Simulation summary

Q: What does rev-vdW-DF2 give for a 2-atom W cluster on the bare, p(2×2)-reconstructed Si(100) surface with buckled dimers (lowest form found, unreacted with the surface) (remark: the same calculation in r2SCAN+rVV10 missed its lab check; may include a change of the surface itself; the intact adatom is only metastable; rests on an intact structure that is metastable against reacting with the surface)?
A: The island binding energy per atom with respect to well-separated adatoms (> 0 if bound) is 0.45 eV and the E_(N−1) + E1 − EN (adsorbed clusters and isolated adatom) is 0.91 eV.